* (110)-oriented SrTiO3/SrZrO3 perovskite superlattice, period of 3 + 1 cation planes, relaxed to zero stress: HSE06 on r2SCAN+rVV10 geometries (remark: not checked against measurements) energy relative to 0.75 perovskite SrTiO3 + 0.25 perovskite SrZrO3 74.0 meV per formula unit